Computed values

At the GGA-PBEsol level, a (110) film of TiRuRhZn (about 9 Å thick, with Ag for the outermost Rh) shows a DOS within ~0.2 eV of E_F of 0.602 states/eV per atom.